According to r2SCAN+rVV10, Hf0.5Zr0.5O2 (polar orthorhombic Pca2₁) doped with Sc on 6.25% of the cation sublattice and charge-balanced by vacancies on 1.56% of O sites ((001) thin film, in-plane biaxial strain +1%, one Hf15Zr15Sc2O63 quasirandom supercell, homogeneous ferroelectric switching with the path passing through the tetragonal polymorph) (remark: not checked against measurements) has a ΔEsw (switching barrier) of 49.7 meV per formula unit, an end-point energy difference of the switching path (final minus initial) at fixed dopant arrangement of 6.4 meV per formula unit and a spontaneous polarisation along c, taken as half the switched charge of 46.9 μC/cm2.

According to DFT (PBEsol), polar orthorhombic (Pca21) ZrO2 with Si on 6.25% of the cation sites, with the dopants filling adjacent cation planes in turn, normal to the polar phase's c axis (stress-free, Zr30Si2O64 cell, uniform polarization reversal with oxygen crossing the cation planes, through Pbcm) (remark: not checked against measurements) has a ΔEsw (switching barrier) of 148.8 meV per formula unit, an end-point energy difference of the switching path (final minus initial) at fixed dopant arrangement of 0.0 meV per formula unit and a spontaneous polarisation along c, taken as half the switched charge of 72.3 μC/cm2.

At the r2SCAN meta-GGA level, w-Zn0.67Mg0.33O with 2.08% Ge and 2.08% compensating vacancies on the cation sublattice (unstressed, one Zn30Mg16GeO48 SQS, +P to −P along the lowest unconstrained path located, 48 f.u. switched) (remark: not checked against measurements) shows a ΔEsw (switching barrier) of 39.8 meV per formula unit.

According to DFT-LDA, polar Pca2₁ orthorhombic HfO2 (coherent (nucleation-free) switching through Pbcm, oxygen shifting across the cation planes, (101) film, +1% biaxial strain) (remark: not checked against measurements) has a ΔEsw (switching barrier) of 185.7 meV per formula unit and a spontaneous polarisation along c, taken as half the switched charge of 68.4 μC/cm2.

According to r2SCAN meta-GGA, polar orthorhombic (Pca21) ZrO2 with Sr on 3.12% of the cation sites and compensating vacancies on 1.56% of the O sites ((111) film at +1% biaxial strain, one quasi-random Zr31SrO63 cell, uniform polarization reversal with the polar and spacer layers swapping roles) (remark: not checked against measurements) has a ΔEsw (switching barrier) of 38.8 meV per formula unit, an end-point energy difference of the switching path (final minus initial) at fixed dopant arrangement of 15.8 meV per formula unit and a spontaneous polarisation along c, taken as half the switched charge of 44.7 μC/cm2.

At the HSE06 on r2SCAN+rVV10 geometries level, HfO2 (polar orthorhombic Pca2₁) doped with Ba on 3.12% of the cation sublattice and charge-balanced by vacancies on 1.56% of O sites (film orientation (001), biaxial strain -1%, one Hf31BaO63 SQS, switching path: uniform, polar ↔ spacer layer swap) (remark: not checked against measurements) shows a ΔEsw (switching barrier) of 86.6 meV per formula unit.

At the r2SCAN+rVV10 level, ZrO2 (polar orthorhombic Pca2₁) doped with Sc on 6.25% of the cation sublattice and charge-balanced by vacancies on 1.56% of O sites (film orientation (111), -1% biaxial strain, single quasi-random Zr30Sc2O63 supercell, lowest unconstrained path located for switching 32 formula units) (remark: not checked against measurements; its saddle is one of uniform reversal) shows a ΔEsw (switching barrier) of 24.9 meV per formula unit.

According to HSE06 on r2SCAN+rVV10 geometries, wurtzite GaN with Sc on 16.7% of the cation sites, with the dopants filling whole columns along c (stress-free, Ga40Sc8N48 cell, uniform polarization reversal through the layered hexagonal structure) (remark: not checked against measurements) has a ΔEsw (switching barrier) of 350.1 meV per formula unit.

According to r2SCAN+rVV10, the polar o-phase of ZrO2 (Pca2_1) with Sn substituting 3.12% of the cations and 1.56% of the O sites left vacant without charge compensation (zero external stress, single Zr31SnO63 SQS cell, concerted ferroelectric switching by O migration across the cation layers via Pbcm) (remark: not checked against measurements) has a ΔEsw (switching barrier) of 121.0 meV per formula unit, an end-point energy difference of the switching path (final minus initial) at fixed dopant arrangement of -0.1 meV per formula unit and a spontaneous polarisation along c, taken as half the switched charge of 66.0 μC/cm2.

According to r2SCAN meta-GGA, polar orthorhombic (Pca21) Hf0.5Zr0.5O2 with Al on 6.25% of the cation sites, Sc on 6.25% of the cation sites and compensating vacancies on 3.12% of the O sites (stress-free, one quasi-random Hf14Zr14Al2Sc2O62 cell, uniform polarization reversal through the tetragonal structure) (remark: not checked against measurements; a more distorted form of the stress-free polar phase is lower; probably an upper bound) has a ΔEsw (switching barrier) of 49.0 meV per formula unit.

At the r2SCAN+rVV10 level, w-AlN with 12.5% Hf and 4.17% compensating vacancies on the cation sublattice (zero stress, one Al40Hf6N48 SQS supercell, coherent switching path through the planar layered-hexagonal structure) (remark: not checked against measurements) shows a ΔEsw (switching barrier) of 139.1 meV per formula unit, an end-point energy difference of the switching path (final minus initial) at fixed dopant arrangement of 4.0 meV per formula unit and a spontaneous polarisation along c, taken as half the switched charge of 118.0 μC/cm2.

At the DFT-LDA level, ZrO2 (polar orthorhombic Pca2₁) doped with Ca on 3.12% of the cation sublattice and charge-balanced by vacancies on 1.56% of O sites (film orientation (111), biaxial strain +1%, one Zr31CaO63 SQS, switching path: uniform, polar ↔ spacer layer swap) (remark: not checked against measurements) shows a ΔEsw (switching barrier) of 34.9 meV per formula unit, an end-point energy difference of the switching path (final minus initial) at fixed dopant arrangement of 16.5 meV per formula unit and a spontaneous polarisation along c, taken as half the switched charge of 49.6 μC/cm2.